Computed values

Task: estimate the r²SCAN+rVV10 result for the reaction Cl* + H* → HCl(g) (recombinative desorption) at neighbouring atoms of two dimers in one row (Si-Cl and Si-H) on otherwise H-covered Si(001)-2×1, calculated in a cell of four dimers (1.18 nm² cell) (remark: this method missed its lab check on barriers; a lower path may exist; the saddle may be that of another motion).
Answer: activation energy 3.13 eV, reverse reaction barrier relative to the adsorbed product state 0.02 eV and maximum uphill energy along the full pathway through desorption, from any state to any later one 3.16 eV

Q: What does RPBE//r²SCAN+rVV10 give for the etch step (*O)2Si(OH)2 + H2O(g) + H2O(g) → (*O)Si(OH)3 + *OH + H2O(g) (H2O breaking the Si-O back bond, with a second H2O as the proton's relay; once the site has reacted with 1 H2O) on a-SiO<sub>2</sub> with 4.1 surface OH sites per nm² (at the Si that starts bonded to O at 1.62, O at 1.63, O at 1.63 and O at 1.64 Å, whose 1.63 Å bond breaks, 1.45 nm² cell) (remark: r2SCAN+rVV10 missed its lab check on barriers; a higher saddle may lie on the way; one patch of a glass that a learned potential made; one site of one small amorphous model; the surface is metastable, as it has a lower form)?
A: The E(TS) − E(adsorbed reactants) is 1.67 eV, the energy of the transition state with respect to the infinitely separated reactants is 0.78 eV and the activation energy of the reverse reaction starting from the adsorbed products is 1.23 eV.

Q: What does ωB97M-V//r²SCAN+rVV10 give for the ligand transfer F* + TiCl4 → Cl* + TiFCl3, which hands Cl to a top Ga atom (originally bonded to 5 F) on 5-coordinated surface site of GaF<sub>3</sub> (01-12) (2.01 nm² cell) (remark: r2SCAN+rVV10 missed its lab check on barriers; no saddle was found; the ligand ends on another atom)?
A: The forward activation barrier starting from the adsorbed reactant is 1.07 eV and the effective activation energy E<sub>a</sub>,eff (largest uphill climb from any state to a later one, desorption included) is 1.07 eV.

Task: estimate the HSE06-D3(BJ)//r²SCAN+rVV10 result for the reaction O-H* + Hf(OtBu)4 → O-Hf(OtBu)3* + tBuOH (Hf(OtBu)4 = tetrakis(tert-butoxo)hafnium) at a full inhibitor layer of acetic acid (bound by AcOH + OH* → C2H3O2* + H2O; 6.7 per nm²), less one molecule per cell, on amorphous HfO<sub>2</sub> film surface with an areal OH density of 6.7/nm² (1.19 nm² cell) (remark: not checked against measurements; a higher saddle may lie on the way; a surface atom is drawn up, over an unknown barrier; an unconfirmed saddle; crowded by its periodic images; one patch of a glass that a learned potential made).
Answer: E<sub>TS</sub> − E<sub>IS</sub>, with the adsorbed state as initial state (IS) 1.43 eV

Q: What does RPBE//r²SCAN+rVV10 give for the reaction I* + H* → HI(g) (recombinative desorption) at the two atoms of one dimer (Ge-I and Ge-H) on otherwise H-terminated Si(001)-(2×1) (2.36 nm² cell) (remark: r2SCAN+rVV10 missed its lab check on barriers; a lower path may exist; a spin crossing wasn't calculated)?
A: The activation energy is 2.16 eV, the E<sub>a</sub>,rev (from an intermediate) is 0.33 eV and the maximum uphill energy along the full pathway through desorption, from any state to any later one is 2.16 eV.

Task: estimate the optB88-vdW//r²SCAN+rVV10 result for the reaction C2F3O2* + H* → CHF3 + CO2* at a full inhibitor layer of CF3COOH (bound by CF3COOH + NH2* → C2O2F3* + NH3; 3.4 per nm²) on a-Si<sub>3</sub>N<sub>4</sub> slab terminated by NH<sub>2</sub> (4.3 nm⁻²) and NH (4.3 nm⁻²) (1.16 nm² cell) (remark: r2SCAN+rVV10 missed its lab check on layers' densities and losses; its edge-sharing tetrahedra may be unusually reactive; one patch of a glass that a learned potential made; the slab has a lower form).
Answer: activation barrier 2.75 eV, E<sub>rxn</sub>, adsorbed final state -0.38 eV, ΔE<sub>rxn</sub> (separated products) 0.15 eV and ΔE<sub>des</sub> (gaseous product) 0.54 eV

Task: estimate the optB88-vdW//r²SCAN+rVV10 result for the reaction Si-H* + MoOCl4 → Si-(MoOCl4·H)* on 4H-SiC(0001) with 1 ML of H (one atop each surface Si) (0.98 nm² cell) (remark: r2SCAN+rVV10 missed its lab check on barriers; an electron probably moves on adsorption; on the hexagonally stacked one of this polytype's two terraces).
Answer: E<sub>TS</sub> − E<sub>IS</sub>, with the adsorbed state as initial state (IS) 1.60 eV

Task: estimate the ωB97M-V//r²SCAN+rVV10 with a CCSD(T) cluster correction result for the reaction Ge-H* + ZnEt2 → Ge-ZnEt* + C2H6 (ligand exchange on a hydrogen-ended surface) on Ge(100)-(2×1), with one H on each dimer atom (1.28 nm² cell) (remark: not checked against measurements).
Answer: surface reaction barrier from the adsorbed reactant, E<sub>act</sub> 1.37 eV, E<sub>TS</sub> − E(separated reactants) 0.74 eV, reverse reaction barrier relative to the adsorbed product state 2.29 eV and maximum uphill energy along the full pathway through desorption, from any state to any later one 1.37 eV